First-principles data

C$_{16}$H$_{20}$CoMo$_6$N$_6$O$_{22}$ [#2] by r²SCAN+rVV10 => electrons per atom (filled shells, O 2p) 4.8, band centre from the valence band top (filled shells, O 2p) -3.94 eV, electrons per atom (filled shells, N 2p) 3.2, band centre from the valence band top (filled shells, N 2p) -6.42 eV, electrons per atom (filled shells, H 1s) 0.5, band centre from the valence band top (filled shells, H 1s) -7.40 eV
niobium phosphide [#187] by r2SCAN meta-GGA => electrons per atom (filled shells, Nb 4d) 4.3, band centre from the Fermi level (filled shells, Nb 4d) -2.60 eV, electrons per atom (filled shells, P 3p) 3.5, band centre from the Fermi level (filled shells, P 3p) -3.64 eV
Sn$_3$La$_5$N [#193] by r2SCAN meta-GGA => electrons per atom (filled shells, La 5d) 1.9, band centre from the Fermi level (filled shells, La 5d) -1.68 eV, electrons per atom (filled shells, La 4f) 0.2, band centre from the Fermi level (filled shells, La 4f) -1.22 eV, electrons per atom (filled shells, Sn 5s) 1.4, band centre from the Fermi level (filled shells, Sn 5s) -6.64 eV
ZnGa15 [P-6m2] by r2SCAN meta-GGA => electrons per atom (filled shells, Zn 3d) 9.9, band centre from the Fermi level (filled shells, Zn 3d) -7.82 eV, electrons per atom (filled shells, Ga 4s) 1.2, band centre from the Fermi level (filled shells, Ga 4s) -5.40 eV, electrons per atom (filled shells, Ga 4p) 1.8, band centre from the Fermi level (filled shells, Ga 4p) -4.22 eV